Calculated properties

indium gallium oxide (amorphous, 1 In per 5 Ga), nearest metal to an H on metal at interstitial H (charge -1)
functional: r2SCAN ΔSCF
remark: not checked against measurements; a learned potential made the glass; some sites include a lasting rearrangement of the glass; most sites probably have a lower form
1σ width of the Ga 2p core-level shift (CLS) distribution for the 29 sites where that species is Ga: 0.24 eV